Computed values

- beta-gallium oxide, Ni dopant on a Ga site, charge -1, spin 1, on the Ga site with 6 O at a mean 2.00 Å, about Cs symmetry, nucleus: Ni with 6 O at 2.01 to 2.14 Å, part of the defect and with the most spin: HSE06 (remark: not checked against measurements) quadrupole coupling eQVzz/h of ⁶¹Ni -8.27 MHz, field-gradient asymmetry η 0.42
- diamond cubic Si (space group Fd-3m), Ni on Si's site, charge +1, spin 1/2, about C3v symmetry, nucleus: Ni with 4 Si at 2.28 to 2.29 Å, part of the defect and with the most spin: DD-PBE0 on HSE06 geometries (remark: not checked against measurements; sensitive to the k-mesh; rough, as it's sensitive to the k-mesh) quadrupole coupling eQVzz/h of ⁶¹Ni -27.9 MHz
- m-hafnium oxide, Ni dopant on a Hf site, charge -2, spin 1, about C1 symmetry, nucleus: Ni with 4 O at 1.97 to 2.20 Å, part of the defect and with the most spin: PBEsol on HSE06 geometries (remark: not checked against measurements) quadrupole coupling eQVzz/h of ⁶¹Ni 8.83 MHz
- 4H-silicon carbide, Ni dopant on a Si site, 4H polytype, charge -1, spin 3/2, on the hexagonal site of Si, about C3v symmetry, nucleus: Ni with 4 C at 1.97 to 1.99 Å, part of the defect and with the most spin: HSE06 (remark: not checked against measurements) quadrupole coupling eQVzz/h of ⁶¹Ni 1.32 MHz, field-gradient asymmetry η 0.00
- hexagonal gallium nitride, interstitial Ni atom, charge +1, spin 1/2, about Cs symmetry, nucleus: Ni with 3 N at 1.92 to 1.98 Å and 6 Ga at 2.31 to 2.46 Å, part of the defect and with the most spin: r2SCAN on HSE06 geometries (remark: not checked against measurements) quadrupole coupling eQVzz/h of ⁶¹Ni -51.7 MHz